Calculated properties

compound; symmetry; case; method; remark; result
AlN(0001) surface with three F atoms per four surface Al atoms; -; "surface Al atom (bonded to 3 N, and to C of the adsorbate; 1.7 Å below the adsorbate-free surface's top heavy atom) beside intact adsorbed AlMe2Cl, coverage 1.00 per nm²"; r²SCAN ΔSCF on r²SCAN+rVV10 geometries; "its lab check passed, but had no case like this; the slab has an unscreened polarization field; at best metastable, as a reacted form is lower; a bond of the surface opens"; core-hole screening contribution to the Al 2p3/2 BE shift relative to the substrate signal 0.07 eV
4H-carborundum; P63mc, No. 186; Si_C-V_C complex, on the quasi-cubic site of C and the quasi-cubic site of C, net spin 0 μB at charge +2 and 1 μB at charge +1; DD-r²SCAN; such values missed their lab check; "emission bandwidth at 0 K for electron capture by a center of charge +2 0.37 eV; emission linewidth at 0 K for hole capture by the +1 charge state 0.37 eV"
Ba/W-codoped HfO2 in the antipolar Pbca phase, 3.12 cation% Ba and 3.12 cation% W; -; stress-free, one quasi-random Hf30BaWO64 cell; HSE06 on r²SCAN+rVV10 geometries; not checked against measurements; relative energy with respect to the ferroelectric Pca2_1 phase -13.8 meV per formula unit
HCl(ads) → Cl(ads) + H(ads) on Ru(0001) with 6.9 Cl atoms per nm² preadsorbed; -; 1.02 nm² cell; RPBE//rev-vdW-DF2; "any barrier to entering the layer is left out; the saddle is mainly another motion than the bond's breaking"; saddle-point energy with respect to the gaseous reactant 0.85 eV
titanium monosilicide; Pnma, No. 62; interstitial Br diffusion, at rest Br takes a site of Si and pushes that atom out, in the slowest direction, along [001]; r²SCAN + harmonic transition-state theory; "not checked against measurements; the lowest interstitial has a host atom off its site, which may take a high barrier to reach; in the undisturbed crystal it would dissolve less, bind to vacancies more strongly and perhaps move faster; the small cell strains the interstitial, raising its energy; the small cell strains the saddle, raising its energy; one saddle of the network is mostly a move of host atoms, with an assumed prefactor; most of the impurity would be trapped at vacancies, so a measured diffusivity would be lower; reaching this path from the most stable site may cost more"; "log10 diffusivity (m²/s, T = 100 °C) -30.8; log10 diffusivity (m²/s, T = 400 °C) -20.2; log10 diffusivity (m²/s, T = 800 °C) -15.3; effective activation energy of diffusivity, −kB d(ln D)/d(1/T), at 400 °C 1.75 eV; log10 of the diffusion pre-exponential factor D0 (m²/s) at 400 °C -7.1"
hydroxylated alpha-Al2O3 (0001) carrying 15.3 × 10¹⁴ bridging OH/cm²; -; "band of the symmetric C-H stretch of CH3 bonded to C (mixed with the antisymmetric C-H stretch of CH2 bonded to two C; one mode per cell) at the reacting site after the step O-H* + Ru(EtCp)2 → O-Ru(EtCp)* + EtCpH, 1.4 nm² cell"; DFT (PBEsol); "such values missed their lab check in r2SCAN+rVV10; the product may have lower forms"; ν̃_harm 2944 cm⁻¹
a-InGaZnO (In:Ga:Zn = 2:1:3); -; "H atom (neighbours Zn at 1.67 Å (which has 3 O), Zn at 1.69 Å (4 O); nearest O at 2.57 and 2.69 Å) at interstitial H (charge -1; as H on metal; nearest metals Zn at 1.7 Å, Zn at 1.7 Å, Zn at 2.5 Å, Zn at 2.7 Å and In at 3.0 Å)"; LAK on r²SCAN geometries; "such values missed their lab check, which had only other elements; a learned potential made the glass; usually not the lowest form at this charge; includes a lasting rearrangement of the glass; the sign means little, as η is near 1"; "²H quadrupolar coupling constant (C_Q) 0.046 MHz; η (EFG) 0.90"
monoclinic hafnium(IV) oxide; P21/c, No. 14; C_O-W_Hf complex, charge +1, spin 1/2, on the O site with 4 Hf at a mean 2.20 Å, about C1 symmetry, nucleus: O with 3 Hf at 2.15 to 2.29 Å and 1 W at 2.25 Å, 2.56 Å from the atom with the most spin; hybrid DFT (HSE06); this charge is never the stable one; p contribution to the site's PAW-sphere spin magnetisation 0.025 electrons
Ru(EtCp)2 adsorbed on fluorinated rutile SnO2(110), with 4.7 terminal F and 4.7 bridging F per nm²; -; coverage 0.78 per nm², intact; r²SCAN+rVV10; the gap nearly closes, so it's sensitive to the cell and method; "shortest non-bonded adsorbate H to surface Sn distance 3.13 angstrom; largest adsorption-induced change in Ru-C bond length 0.062 angstrom; largest C-C bond length change upon adsorption 0.016 angstrom"
bare TiO2-terminated tetragonal SrTiO3(001) after adsorption of 5.0 HCl per nm²; -; removal of one surface atom as TiCl4(g), 1.21 nm² cell; rev-vdW-DF2//r²SCAN+rVV10; "not checked against measurements; a rebuilt layer, which a real surface needn't reach; an upper bound"; lowest-energy removal cost among the sites examined, any ligands taken off the surface 4.98 eV
TS2 (aqueous Si–O cleavage by OH⁻, Si(OSiH3)F2-OSiH3 cluster model of SiO2); -; "2 further explicit waters, etchant at 1 mol/L, associative path; at this point: Si-O breaks"; ωB97M-V/SMD//B3LYP-D4; -; "Si(central)–O(leaving) Wiberg index 0.14; intrinsic atomic orbital partial charge on the central silicon atom 2.02 e; IAO-derived partial atomic charge on the O being displaced -1.04 e"
Rh_i in amorphous GeSe2; -; charge -1, mean over cells' lowest sites; DFT (r2SCAN); "a learned potential made the glass; the guest binds to a flaw of the glass in some cells"; "Rh Bader charge 0.09 e; total magnetic moment 0.0 Bohr magnetons"
the reactant complex of the gas-phase oxidative addition Ru(cymene) + CH3OH → RuH(cymene)(CH3O); -; "triplet; cymene: p-cymene"; r²SCAN-D4//ωB97X-D3(BJ) (ωB97X-V for some structures); not checked against measurements; enthalpy relative to the separated reactants at 298 K -73.9 kJ mol⁻¹
the reactant complex of the gas-phase protolysis Pt(MeCp)(CH3)2(OH) + H2O → Pt(MeCp)(CH3)(OH)2 + CH4; -; singlet; PW6B95-D3(BJ)//ωB97X-D3(BJ); not checked against measurements; enthalpy relative to the separated reactants at 298 K -38.8 kJ mol⁻¹
IrCp(cod)/H2 thermal ALD process for Ir on Ir(100); -; doses: 10 Pa for 2 s then 100 Pa for 10 s, with 5 s purges, cod: 1,5-cyclooctadiene; a mean-field microkinetic model on r²SCAN+rVV10//rev-vdW-DF2 (worse than guessing on published processes); "this model missed its lab check; the model has no sink for the precursor's carbon, so any that stays limits growth; no sign that the precursor is stable"; ALD window upper limit (scan range 50–400 °C) 400 °C
zinc blende gallium monoarsenide; F-43m, No. 216; As_Ga-V_Ga complex, charge 0, spin 1/2, about C1 symmetry, nucleus: As with 4 As at 2.48 Å, part of the defect, 4.67 Å from the atom with the most spin; PBEsol on HSE06 geometries; "probably depends on the cell's size; rough, as it's sensitive to the k-mesh; the isotropic part lacks core polarization; in a test radical the isotropic part was over 25% off the all-electron value"; "Fermi contact hyperfine constant of ⁷⁵As -3.73 MHz; b(⁷⁵As) (anisotropic hf term, A∥ = a + 2b) -0.03 MHz"